* clean Ta(110), surface Ta atom (bonded to 10 Ta, and to 2 Cl of the adsorbate; 0.1 Å above the adsorbate-free surface's top heavy atom; one of 2 alike) beside reacted MoCl5 (split into Mo (on Ta) and 5 × Cl (on Ta)), adsorption density 0.81 nm⁻²: r²SCAN ΔSCF on r²SCAN+rVV10 geometries (remark: its lab check passed, but had no case like this; other products may be lower) Ta 4f7/2 BE (vs. E_F, one-point calibration to experiment) 22.24 eV, Ta 4f7/2 core-level shift with respect to the substrate line 0.68 eV, initial-state contribution to the substrate-referenced tantalum 4f7/2 binding-energy shift 0.77 eV, ΔBE_final(Ta 4f7/2) vs. substrate peak -0.09 eV